Calculated properties

r²SCAN+SOC run on Ag8Cu (P-3m1), neutral Cu_Ag (site 4 of 4), Ag-rich case, periodic cell with 36 atoms (remark: doubtful: it includes the strain energy of another functional's geometry) finished: formation energy = 0.07 eV
TM run on CuF3 (Im-3), neutral Cu interstitial, 32-atom cell, F-rich (remark: doubtful: it includes the strain energy of another functional's geometry) finished: formation energy = 2.59 eV